Calculated properties

With DFT (PBE), we obtain for trigonal W2Sn2SSe7 (space group P3m1) (remark: doubtful: it includes the strain energy of another functional's geometry) a formation energy of -0.17 eV/atom.

Calculations on a sheet of Sb2Se3 with HSE06@PBE yield an ionization potential of 5.49 eV.

With WC, we obtain for orthorhombic GeTiO4 (space group Cmmm) (remark: doubtful: it includes the strain energy of another functional's geometry) a formation energy of -2.43 eV/atom.

With DFT (PBE), we obtain for rhombohedral HfPd4AuZn2 (space group R-3m) a density of states within about 0.2 eV of the Fermi level of 0.506 states/eV per atom.

With DFT (PBEsol), we obtain for orthorhombic Ti8Si7Ge (space group Fmmm) a formation energy of -0.61 eV/atom.

With DFT (PBEsol), we obtain for rhombohedral Ti4MoN5 (space group R-3m) (+1.5% [0001] uniaxial strain) a mean transverse strain of -0.449 %.

With MACE-MPA-0 (machine-learned potential), we obtain for rhombohedral Cd3Tl (space group R-3m) a volume of 25.5 Å³/atom.

With r2SCAN meta-GGA, we obtain for monoclinic CdZnS2 (space group Cm) a volume of 22.4 Å³/atom.